First-principles data

## CsCdCoH6 (P312), at 3 GPa
AM05 results
mean electron mass: 0.87 m_e

## C<sub>8</sub>H<sub>6</sub>F<sub>4</sub> (P-1, No. 2)
r2SCAN+D4 results
remark: doubtful
mean electron mass: 2.40 m_e

## Zn<sub>4</sub>AlGaO<sub>7</sub> (P6<sub>3</sub>/mmc, No. 194), under biaxial strain of +3% in the (0001) plane, other dimensions fixed
DFT (PBEsol) results
mean electron mass: 0.19 m_e

## NaAu<sub>3</sub>ZrTe<sub>4</sub> (P-42m, No. 111)
r2SCAN meta-GGA results
mean electron mass: 0.44 m_e

## Cd<sub>4</sub>PbS<sub>3</sub>Te<sub>2</sub> (Cm, No. 8), in the unit cell of Cd<sub>4</sub>HgS<sub>3</sub>Te<sub>2</sub>
DFT (PBEsol) results
mean electron mass: 0.34 m_e

## ordered SnS<sub>1.5</sub>Se<sub>0.5</sub>, two-dimensional (2D) nanosheet
r2SCAN meta-GGA results
mean electron mass: 0.36 m_e

## Bi<sub>7</sub>SbSe<sub>12</sub> (Pm, No. 6), in the unit cell of Bi<sub>7</sub>SbS<sub>12</sub>
r2SCAN+D3(BJ) results
remark: doubtful
mean electron mass: 0.28 m_e

## C8H8OSe2 (P-1), at 1 GPa
DFT-LDA results
remark: doubtful
mean electron mass: 3.75 m_e

## KBa<sub>2</sub>BiO<sub>5</sub> (Immm, No. 71)
SG4 results
mean electron mass: 0.75 m_e

## Lu<sub>2</sub>Ge<sub>2</sub>O<sub>5</sub> (P-3m1, No. 164)
r2SCAN+rVV10 results
mean electron mass: 0.38 m_e

## BaAl4O7 (C2/c)
DFT (PBEsol) results
mean electron mass: 0.41 m_e

## SrLa<sub>2</sub>HfO<sub>6</sub> (R-3, No. 148)
LAK results
mean electron mass: 0.61 m_e

## C<sub>5</sub>FeO<sub>5</sub> (C2/c, No. 15), under biaxial strain of +2% in the (001) plane, other dimensions fixed
r2SCAN+rVV10 results
mean electron mass: 3.83 m_e

## Al<sub>3</sub>B<sub>4</sub>N<sub>7</sub> (R3m, No. 160), under uniaxial strain of +0.5% in the [11-20] direction
r2SCAN meta-GGA results
remark: doubtful
mean electron mass: 0.42 m_e

## AuAsF<sub>4</sub> (Pmn2<sub>1</sub>, No. 31), in the unit cell of AgAsF<sub>4</sub>
DFT (PBEsol) results
mean electron mass: 0.82 m_e

## ordered LaTa<sub>0.5</sub>Nb<sub>0.5</sub>O<sub>4</sub> (P-1, No. 2)
r2SCAN meta-GGA results
mean electron mass: 2.75 m_e

## ordered Sr<sub>0.8</sub>Ba<sub>0.2</sub>S (I4/mmm, No. 139)
r2SCAN meta-GGA results
mean electron mass: 0.45 m_e

## CCl<sub>2</sub>F<sub>2</sub> (Fdd2, No. 43), at 4 GPa
HSE06+D3 results
remark: doubtful
mean electron mass: 2.17 m_e

## ordered Mg<sub>0.25</sub>Cd<sub>0.75</sub>Se<sub>0.25</sub>Te<sub>0.75</sub> (P3m1, No. 156)
DFT (PBEsol) results
mean electron mass: 0.09 m_e

## NaGaSe<sub>2</sub> (Ibam, No. 72), in the unit cell of AgGaSe<sub>2</sub>
HSE06+D3 results
mean electron mass: 0.39 m_e

## ordered In<sub>0.125</sub>Ga<sub>0.875</sub>Se<sub>0.625</sub>S<sub>0.375</sub> (P3m1, No. 156), at 4.5 GPa
rev-vdW-DF2 results
mean electron mass: 0.46 m_e

## NaAgI<sub>6</sub> (P-1, No. 2)
r2SCAN+SOC results
mean electron mass: 1.00 m_e

## CdMgSeTe (Pmn21), on the lattice of HgMgSeTe
WC results
mean electron mass: 0.11 m_e

## Ag2InGaO4 (P-3m1)
r2SCAN+D4 results
mean electron mass: 0.32 m_e